With ωB97X-D3(BJ), we obtain for gaseous CuHF⁺ (singlet, rearranged, cation of: fluorohydridocopper) a harmonic vibrational frequency of mode 1 of 3 (ascending order) of 269 cm-1, a harmonic vibrational frequency of mode 2 of 3 (ascending order) of 402 cm-1 and a harmonic vibrational frequency of mode 3 of 3 (ascending order) of 3952 cm-1.
Calculations on a gain peak (mostly the Si-H stretch of SiH bonded to three Si; the higher in wavenumber of 2 such) in the infrared difference spectrum (after less before, reacting groups only, field normal to the surface, 20 cm-1 line width) of the step Si-H* + Hf(NEtMe)4 → Si-Hf(NEtMe)3* + HNEtMe on H/Si(111) at 1 ML coverage (one H atop each surface Si) (1.2 nm² supercell) with r2SCAN+rVV10 (remark: the product may have lower forms) yield a vibrational frequency in the harmonic approximation of 2189 cm-1.